Cu$_{2}$Sb$_{2}$Se$_{5}$, neutral missing Se atom (v$_{\mathrm{Se}}$) (next to 2 Cu) in a sheet, supercell size: 36 atoms, reference: pure elements / PET-OMat-S (machine-learned potential) / defect formation enthalpy ΔH$_{f}$: 0.29 eV